## beryllium zinc oxide Be₃ZnO₄ (Amm2), uniaxial [010] strain of +1.5%
PBEsol results
electron effective mass: 0.45 m0

## W4SSe7 (Pm)
GFN1-xTB (tight binding) results
remark: doubtful
electron effective mass: 0.58 m0

## BaSrTiPbO₆ (Pmm2)
PBE+rVV10L results
electron effective mass: 0.52 m0

## clinoenstatite (magnesium metasilicate) (P2₁/c), +0.8% equibiaxial strain in (010)
r2SCAN results
electron effective mass: 0.44 m0

## strontium calcium zirconium oxide SrCaZr₂O₆ (Imm2)
PBE results
electron effective mass: 0.74 m0

## GeSc₄Te₇ (P3̄m1)
LDA (VWN) results
electron effective mass: 0.60 m0

## Cd2GeSiO6 (R3)
RPBE results
electron effective mass: 0.25 m0

## WMoS4 (Pmma), at 4 GPa
optB88-vdW results
electron effective mass: 0.55 m0

## ordered Mg₀.₈₇₅Zn₀.₁₂₅O (P2/m), shear strain of +2.4% between the [100] and [010] directions
r2SCAN results
electron effective mass: 0.38 m0

## hafnium tungsten oxide HfWO₅ (C2), +1.2% equibiaxial strain in (100)
r2SCAN results
electron effective mass: 2.27 m0

## cubic cesium antimonide, under 0.5 GPa pressure
PBE results
electron effective mass: 0.39 m0

## barium lead hafnium oxide Ba₄PbHf₅O₁₅ (P4/mmm)
WC results
electron effective mass: 1.02 m0

## Y3Sc2InN6 (P2/m)
r2SCAN results
electron effective mass: 0.30 m0

## lead zirconium titanium oxide Pb₃ZrTi₂O₉ (Pmm2), -1% equibiaxial strain in (001)
r2SCAN results
remark: doubtful
electron effective mass: 1.24 m0

## magnesium tin nitride Mg₄SnN₄ (P4̄3m)
revPBE results
electron effective mass: 0.13 m0

## magnesium tin oxide MgSn₅O₆ (P4mm), -1.2% equibiaxial strain in (001)
PBE+D3(BJ) results
remark: doubtful: the gap is so narrow that the bands may be inverted
electron effective mass: 0.35 m0

## NaZnHCl2 (Pmmm), at 10 GPa
PBE results
electron effective mass: 0.72 m0

## sodium bismuth sulfide (R3̄m), -1.6% equibiaxial strain in (0001)
r²SCAN+D3(BJ) results
electron effective mass: 0.27 m0

## CdZn3S4 (P3m1)
TPSS results
electron effective mass: 0.18 m0

## GaBN₂ (Aem2)
vdW-DF-C09 results
remark: doubtful
electron effective mass: 0.67 m0

## Ge2Si (I-4m2), -1% biaxial strain in the (110) plane
PBEsol results
electron effective mass: 0.26 m0

## cubic perovskite yttrium orthoaluminate, under 5 GPa pressure
LDA (VWN) results
electron effective mass: 0.44 m0

## Zn₈SSe₄Te₃ (P3m1)
PBE results
electron effective mass: 0.09 m0

## AsSbSe₃ (Pnma)
PBEsol+D3(BJ)-ATM results
electron effective mass: 0.22 m0

## Li₆NbAsO₈ (P2), uniaxial [010] strain of +1%
RPBE results
electron effective mass: 1.48 m0

## ordered CdS₀.₂₅Se₀.₇₅ (Cm), uniaxial [010] strain of +3%
PBEsol results
electron effective mass: 0.07 m0

## Mg2CdZn3Se6 (P3m1), +1% biaxial strain in the (11-20) plane
WC results
electron effective mass: 0.11 m0

## rutile GeO2 (P42/mnm), -3% biaxial strain in the (001) plane, other dimensions held
PBE results
electron effective mass: 0.24 m0

## Sc₂H₃P₃O₉ (P6₃/m)
PBEsol results
electron effective mass: 1.88 m0

## ordered Sn₀.₅Si₀.₅O₂ (I4₁md)
SCAN results
electron effective mass: 0.28 m0

## strontium calcium fluoride Sr₂CaF₆ (Immm), under 10 GPa pressure
PBE+D4 results
electron effective mass: 0.53 m0

## yttrium scandium indium nitride Y₂ScInN₄ (R3m), +0.5% equibiaxial strain in (112̄0)
PBE results
remark: doubtful
electron effective mass: 0.38 m0